r2SCAN run on Pt2Zn (P2/m, #10) finished: field gradient Vzz (Zn) = -2.12 ×10²¹ V/m², field gradient's asymmetry (Zn) = 0.71, quadrupole coupling size (Zn) = 6.25 MHz, highest NQR line (Zn) = 1.73 MHz
r2SCAN run on ordered Ba2.5Sr1.5Ir (Ibam, #72), Mössbauer hyperfine parameters of 193Ir finished: isomer shift against Ir metal (Ir) = 2.93 mm/s
r2SCAN run on MnAg2Zn4 (Cmmm, #65) finished: absorption of a small sphere in water (400 to 700 nm) = 13 μm²/μm³, absorption of a small sphere in water (700 to 1350 nm) = 3.9 μm²/μm³
r2SCAN+rVV10 shifted to the HSE06 gap run on Ag(HF2)F2 (Cmcm, #63) finished: onset of direct absorption at 1 per μm = 3.01 eV, calculated onset above band gap = 0.01 eV, onset of direct absorption at 10 per μm = 4.27 eV, direct absorption at 589 nm = 0.00 per μm, efficiency of an ideal solar cell 0.5 μm thick by direct absorption = 4.4 %
r2SCAN+U run on CoIn2SnO6 (R3, #146) finished: field gradient Vzz (Co) = 9.19 ×10²¹ V/m², field gradient's asymmetry (Co) = 0.00, quadrupole coupling size (Co) = 93.3 MHz, highest NQR line (Co) = 20.0 MHz, field gradient Vzz (Sn) = 2.58 ×10²¹ V/m², field gradient's asymmetry (Sn) = 0.00
r2SCAN run on YIr6Ge3Si (P-6m2, #187), Mössbauer hyperfine parameters of 193Ir finished: mean isomer shift against Ir metal = -0.89 mm/s
r2SCAN+U run on spinel cobalt ferrite (Fd-3m, #227) finished: magnetisation = 1.08 T [measured: saturation magnetisation = 0.5 T (spinel, 300 K)]
r2SCAN+rVV10 run on CsGd2Ag3Te5 (Cmcm, #63) finished: mean spins with what they induce (Gd) = 7 μB